Within GGA-PBEsol, LaScPt<sub>2</sub>Zn in I-4m2 (+3% biaxial strain in the (001) plane) is found to have an average volume per atom of 20.8 A^3/atom.
Within GGA-PBEsol, MgZn2Ge3 in Cmmm is found to have an average volume per atom of 17.2 A^3/atom.
B4PAs2Sb in Pmm2 (+0.5% biaxial strain in the (100) plane) was studied in r²SCAN, where its calculated min. direct gap equals 0.821 eV.
Within GGA-PBEsol, ZrTi4HfN6 in P3m1 is found to have a C<sub>33</sub> of 490.2 GPa, a C<sub>44</sub> of 216.6 GPa, an isotropic Poisson ratio (VRH) of 0.233, a longitudinal acoustic velocity (polycrystalline average) of 8.417 km s⁻¹, a S-wave velocity of the polycrystalline material of 4.965 km s⁻¹ and a Debye temperature Θ<sub>D</sub> from the average sound velocity of 758.3 K.
BaIr2Ni in R3m was studied in GGA-PBEsol, where its average volume per atom equals 22.0 A^3/atom.
Within GGA-PBEsol, B<sub>2</sub>PAs in P-4m2 (at 12 GPa) (remark: without LO-TO splitting) is found to have a highest-frequency Γ mode without LO–TO splitting of 812 1/cm.
In<sub>5</sub>N<sub>2</sub>P<sub>2</sub>As in R3m was studied in r²SCAN (remark: without LO-TO splitting), where its highest-frequency Γ mode without LO–TO splitting equals 533 1/cm.
RbAu<sub>3</sub>Si in R3m was studied in PET-OMat-S (machine-learned potential), where its lowest q = 0 optical phonon frequency ν<sub>opt</sub> (minus sign if imaginary) equals 30.04 1/cm.
Within GGA-PBEsol, Ba4Ag2AsP in P2/m is found to have a Voigt–Reuss–Hill shear modulus of 12.11 GPa, a Hill Young's modulus E<sub>H</sub> of 30.99 GPa, an isotropic Poisson ratio (VRH) of 0.280, a longitudinal acoustic velocity (polycrystalline average) of 2.858 km s⁻¹ and a S-wave velocity of the polycrystalline material of 1.580 km s⁻¹.
Within GGA-PBEsol, CaPbSe<sub>2</sub> in R-3m is found to have an average volume per atom of 27.0 A^3/atom.
TiGe<sub>2</sub>O<sub>6</sub> in P-31m was studied in HSE06, where its calculated E<sub>gap</sub> equals 3.75 eV.
Ag<sub>2</sub>ZnSiO<sub>4</sub> in I-42m was studied in r²SCAN (remark: doubtful), where its directional harmonic mean hole mass ⟨1/m<sub>h</sub>*⟩⁻¹ equals 2.227 m₀.